{"formula": "CH3C(O)CHC(CH2)O adsorbed on Al/Co-terminated CoAl(110)", "xc": "rev-vdW-DF2", "remark": "this method missed its lab check", "formation energy (against CH4(g), H2O(g) and H2(g)) [eV]": 3.86}
{"formula": "ligand-exchange pathway from SiH2Cl2 + AlI3 to SiH2ClI + AlClI2 in the gas phase", "xc": "transition-state theory with Eckart tunneling on ωB97M-V//ωB97X-D3(BJ)", "remark": "not checked against measurements", "log10 of the rate constant in cm³ molecule⁻¹ s⁻¹ (100 °C, high-pressure limit)": -21.3, "log10 of the rate constant in cm³ molecule⁻¹ s⁻¹ (200 °C, high-pressure limit)": -20.0, "log10 of the rate constant in cm³ molecule⁻¹ s⁻¹ (300 °C, high-pressure limit)": -19.1, "log10 of the rate constant in cm³ molecule⁻¹ s⁻¹ (400 °C, high-pressure limit)": -18.4}
{"formula": "amorphous gallium zinc oxide with an atomic Ga:Zn ratio of 1:2", "case": "Zn atom (bonded to 4 O; 3.57 Å from the defect) at interstitial H (charge -1; as H on metal; nearest metals Zn at 1.6 Å, Zn at 1.7 Å, Zn at 2.9 Å, Ga at 3.0 Å and Zn at 3.2 Å)", "xc": "HSE06 on r2SCAN geometries", "remark": "such values missed their lab check; a learned potential made the glass; usually not the lowest form at this charge", "quadrupole coupling C_Q of ⁶⁷Zn [MHz]": 27.7}
{"formula": "amorphous SiO2 film surface with an areal OH density of 4.1/nm²", "case": "reaction [C2H3O2]* + MoCl5 → Cl* + [C2H3O2]MoCl4 at a full inhibitor layer of acetic acid (bound by AcOH + OH* → C2H3O2* + H2O; 3.4 per nm²), supercell area of 1.45 nm²", "xc": "HSE06-D3(BJ)//r2SCAN+rVV10", "remark": "not checked against measurements; from a constrained structure, not a true saddle; one patch of a glass that a learned potential made; the slab has a lower form", "transition-state energy (relative to the separated reactants) [eV]": 0.57, "activation barrier (from the adsorbed state) [eV]": 1.73}
{"formula": "Ir(111)-(2×2)-O (θ = 1/4, fcc sites)", "case": "surface Ir atom (bonded to O and 9 Ir, and to O of the adsorbate; 1.1 Å below the adsorbate-free surface's top heavy atom; one of 2 alike) beside intact adsorbed O3, 0.98 nm⁻² coverage", "xc": "PBEsol ΔSCF on r2SCAN+rVV10 geometries", "remark": "at best metastable, as a reacted form is lower", "core-level Ir 4f7/2 binding energy (from the Fermi level, calibrated to one measured line) [eV]": 60.98, "core-level Ir 4f7/2 binding-energy shift (relative to the substrate's own line) [eV]": 0.17}
{"formula": "the reaction Si2H6* → SiH3SiH2* + H* on Ni-terminated δ-Ni2Si(100) (axes b < a < c)", "xc": "RPBE//rev-vdW-DF2", "remark": "it probably has a faster way to split", "activation barrier from the adsorbed reactant [eV]": 0.03, "energy of the transition state relative to the gas-phase reactant [eV]": -2.03}
{"formula": "P2O5-SiO2 glass with an atomic ratio Si:P of 8:1 (model composition Si32P4O74)", "case": "reaction P-O + H2O → P-OH + H-O of one molecule with one P-O bond, one reaction site chosen for a low transition state: 1.56 Å bond, attacked P 4-fold coordinated by O, leaving O linked to 1 P and 1 Si at 153° from the bond", "xc": "r2SCAN+rVV10", "remark": "this method missed its lab check on reaction energies; the glass is a bond-switching model", "free energy of reaction (each gas at 1 bar, 25 °C) [eV]": 0.37, "free energy of reaction (each gas at 1 bar, 400 °C) [eV]": 1.01, "free energy of reaction (each gas at 1 bar, 900 °C) [eV]": 1.83}
{"formula": "amorphous MoO3 slab model of molybdenum native oxide with 4.1 OH/nm² compared to an amorphous SiO2 slab with 4.1 OH/nm²", "case": "initial uptake of MoOF4 with no inhibitor, precursor supplied at 10 Pa", "xc": "transition-state theory on rev-vdW-DF2//r2SCAN+rVV10 (no better than guessing on published processes)", "remark": "this method missed its lab check on sticking probabilities; first steps on ideal surfaces, not a film's selectivity; one patch of a glass that a learned potential made; the slab has a lower form; this approach missed its lab check on selectivity; uptake on oxidised Mo is rough", "log10 of the uptake rate on oxidised Mo over that on SiO2 (250 °C)": -2.8, "log10 of the uptake rate on oxidised Mo over that on SiO2 (400 °C)": -1.7, "log10 of the uptake rate on oxidised Mo over that on SiO2 (550 °C)": -1.1}